| formula | symmetry | functional | result | observed |
|---|---|---|---|---|
| BiNiPd₆ | P4/mmm | MS-B86bl | density of states N(E) averaged over approximately E_F ± 0.2 eV 1.474 states/eV per atom; degree of spin polarisation around E_F -47.80 %; largest local spin magnetic moment μ_spin 0.835 Bohr magnetons | - |
| CdSe | I4̄3m | r2SCAN | mass density 4.307 g/cm3; nearest-neighbor distance averaged over all atoms 2.572 Å; unit-cell parameter a 8.389 Å; average of the 4 shortest interatomic distances from the Cd site 2.676 Å | CdSe (cadmoselite, wurtzite type, P63mc): density = 5.66 g/cm³ (X-ray density) |